First-principles data

PET-OMAD-S (machine-learned potential) run on Pb2STe in R-3m finished: volume = 29.4 Å³ per atom